Calculated properties

Pd15Sn4Bi in P4/mmm; r2SCAN; ΔH$_f$ -0.45 eV per atom
MnRh3Pt12 in P4/mmm; r2SCAN; ΔH$_f$ -0.14 eV per atom
Cs3GaTe4 in Imm2; r2SCAN+rVV10; ΔH$_f$ -0.90 eV per atom
SnFeMg₃₀O₃₂ in No. 123; r2SCAN+U; ΔH$_f$ -2.88 eV per atom
Sr2PdCu4Sb3 in P-4m2; r2SCAN; ΔH$_f$ -0.53 eV per atom
K2HgMnCl6 in P-1; r2SCAN+U+rVV10; ΔH$_f$ -1.62 eV per atom
TaMo7 in Pmmm; r2SCAN; ΔH$_f$ -0.07 eV per atom
Nb$_2$Pd$_9$Au in P4/mmm; r2SCAN; ΔH$_f$ -0.36 eV per atom